{"compound": "ordered Hf0.5Zr0.5O2", "space_group": "Pc", "system": "W–La complex (W_Hf–La_Zr), polar orthorhombic phase, Hf and Zr in alternate (001) planes, charge 0, spin 1/2, about C1 symmetry", "method": "HSE06", "net spin on all the Hf atoms [electrons]": 0.01, "net spin on all the La atoms [electrons]": 0.00, "net spin on all the O atoms [electrons]": 0.21, "net spin on all the W atoms [electrons]": 0.76, "net spin on all the Zr atoms [electrons]": 0.03}
{"compound": "monoclinic HfO2", "space_group": "P21/c", "system": "Sn–La complex (Sn_Hf–La_Hf), charge 0, spin 1/2, about C1 symmetry", "method": "PBEsol on HSE06 geometries", "net spin on all the Hf atoms [electrons]": -0.01, "net spin on all the La atoms [electrons]": 0.02, "net spin on all the O atoms [electrons]": 1.00, "net spin on all the Sn atoms [electrons]": 0.00}
{"compound": "zircon-type HfO4Si", "system": "vacancy–Si complex (Va_Hf–Si_Hf), charge 0, spin 1, about C1 symmetry", "method": "HSE06", "net spin on all the Hf atoms [electrons]": -0.02, "net spin on all the O atoms [electrons]": 2.03, "net spin on all the Si atoms [electrons]": -0.01}
{"compound": "hexagonal La2O3", "system": "vacancy–Hf complex (Va_La–Hf_La), charge +1, spin 1/2, about C1 symmetry", "method": "DD-PBE0 on HSE06 geometries", "remark": "a lower, rearranged state exists", "net spin on all the Hf atoms [electrons]": 0.00, "net spin on all the La atoms [electrons]": 0.00, "net spin on all the O atoms [electrons]": 1.00}